Computed values

LDA gives a nanosheet of monoclinic ordered InSe₀.₅S₀.₅ (No. 8) (number of layers: 1) (remark: doubtful) an electron affinity (EA) of 4.83 eV. PBEsol gives the (110) surface of double perovskite Cs2AgInF6 (Fm-3m) (12.7 Å film) an electron affinity (EA) of 3.94 eV. HSE06+D3(BJ) predicts that a neutral missing Te atom (v_{Te}) in a sheet of InTe (indium monotelluride) (supercell of 36 atoms) (remark: doubtful) has an electron affinity (EA) of 4.42 eV. rev-vdW-DF2 gives a sheet of Bi3SbTe6 (Cm) (2 layers) (remark: doubtful) an electron affinity (EA) of 4.62 eV. HSE06@PBE gives the (100) surface of HfGeO4 (Cmmm) (6.5 Å film) an electron affinity (EA) of 5.89 eV. PBE0@PBE gives a (0001)-oriented corundum-type gallium(III) oxide surface (9.1 Å slab) an electron affinity (EA) of 3.54 eV. In experiments on Ga2O3 (β), the electron affinity is 4 eV (bulk). PBEsol gives a (112̄0)-oriented trigonal Ca₂BaSb₂ surface (No. 164) (10.2 Å slab) an electron affinity (EA) of 1.94 eV. PBEsol gives a neutral S-on-Zr antisite (S_{Zr}) in a sheet of ZrS₂ (zirconium(IV) sulfide) (supercell of 36 atoms) (remark: doubtful) an electron affinity (EA) of 5.17 eV.